According to r2SCAN+rVV10, Si0.62Ca0.32Y0.06OxNy glass (N/(N+O) = 0.47) (remark: a learned potential made the glass) has a density of 3.027 g/cm³, a Young's modulus of 118 GPa, a mean coordination of the cations of 4.79, a mean bond length of 2.057 Å and a formation energy of -2.28 eV/atom.